First-principles data

At the r2SCAN level, Tl3Cu2ZnF9 (space group P-3m1) shows a mean atomic volume of 13.8 Å^3/atom.
At the r2SCAN level, the 193Ir Mössbauer spectrum of Fe5IrPt2 (space group I4/mmm) shows an isomeric shift of iridium referred to Ir metal of 0.22 mm/s.
According to r2SCAN, Au3CuZn8 (space group Fmmm) has a density of states at the Fermi energy including spin-orbit interaction of 0.31 per eV per atom.
At the r2SCAN level, Ag5Au4Ca2 (space group Fmmm) shows an unscreened Drude plasma energy of 5.15 eV, a minimum principal-axis bare plasma energy ħω_p,min of 4.31 eV, a position of the lowest plasmon resonance of 7.59 eV, a plasmonic quality factor −ε_1/ε_2 at 633 nm of 1.1, an opaque-surface solar absorptance α_sol of 31 % and a visible light transmission (VLT) through a 10 nm film of 41 %.
According to r2SCAN+rVV10, Rb3Ac2PaTe6 (space group C2/m) has a mean atomic volume of 41.4 Å^3/atom.
At the HSE06 level, lithium dysprosium tetraphosphate (space group C2/c) (remark: 4f levels left out) shows a computed band gap of 8.10 eV.
At the r2SCAN level, FeTa5W4 (space group P4/mmm) shows a modulus of the Fe atomic spin moment with SO coupling of 1.75 μ_B.
At the HSE06 level, LiAgC2 (space group P-6m2) shows a computed minimum direct band gap of 3.31 eV and a computed band gap with SOC of 2.24 eV.
According to r2SCAN+U, Ba2NiO6Pt (space group Fm-3m) has a distance between the nearest platinum and oxygen atoms of 1.96 Å, a distance between the nearest nickel and oxygen atoms of 2.07 Å and a distance between the nearest barium and oxygen atoms of 2.85 Å.
At the r2SCAN level, CaRu5Zr4 (space group P4/mmm) shows an imaginary part of the dielectric constant due to interband transitions at 0.5 eV of 45, an imaginary part of the dielectric constant due to interband transitions at 0.75 eV of 29, an imaginary part of the dielectric constant due to interband transitions at 1 eV of 21, an imaginary part of the dielectric constant due to interband transitions at 1.25 eV of 26, an imaginary part of the dielectric constant due to interband transitions at 1.5 eV of 27 and an imaginary part of the dielectric constant due to interband transitions at 2 eV of 17.
At the r2SCAN level, GeRh4Si3 (space group Pm) shows a volume-specific absorption cross-section σ_abs/V of a small sphere in H₂O (400–700 nm) of 7.9 μm²/μm³ and a volume-specific absorption cross-section σ_abs/V of a small sphere in H₂O (700–1350 nm) of 4.4 μm²/μm³.
At the r2SCAN level, Nd4O7Pd (space group P-1) shows a distance between the nearest palladium and oxygen atoms of 2.03 Å and a distance between the nearest neodymium and oxygen atoms of 2.31 Å.
According to r2SCAN, N6ScTi3Zr2 (space group C2/m) has an absolute value of the nuclear quadrupole coupling constant of zirconium of 3.51 MHz and a highest NQR transition frequency for Zr of 0.986 MHz.
At the r2SCAN level, Ca2Cu3Ge4Ni (space group P-4m2) shows a spectral width of the indefinite-permittivity range of 0.00 eV and a mean imaginary dielectric constant ε₂ due to interband transitions at wavelengths of 800 to 2500 nm of 31.
According to r2SCAN, NiPd3Sn4Sr2 (space group P-4m2) has a mean atomic volume of 22.7 Å^3/atom.
According to r2SCAN, La2NiCu3Sb4 (space group P-4m2) has a n(La 5d) per atom summed over filled states of 2.2, an occupied La 5d band centre relative to E_F of -2.94 eV, a n(La 4f) per atom summed over filled states of 0.2, an occupied La 4f band centre relative to E_F of -1.67 eV, a n(Ni 3d) per atom summed over filled states of 9.0 and an occupied Ni 3d band centre relative to E_F of -1.60 eV.